DFT results

| Compound | System | Functional | Remark | Result |
|---|---|---|---|---|
| O dangling bond (backed by one Si) with F in place of the O near the interface of SiO2 on Si(110) | 5.8 Å into the a-SiO2 from interface 1 | r2SCAN | one site in one model; not checked against measurements | ΔE of passivation with F2 and O2 molecular references at EF = E_midgap(Si), negative = exothermic -2.75 eV |
| O dangling bond (backed by two Hf) with F in place of the O near the interface of amorphous HfO2 on monolayer MoS2 | 1.4 Å into the a-HfO2 from interface 2 | HISS | one site in one model; not checked against measurements | passivation reaction energy (negative if exothermic) exchanging atoms with F2 molecules and O2 molecules (Fermi level at mid-gap of monolayer MoS2) -3.18 eV |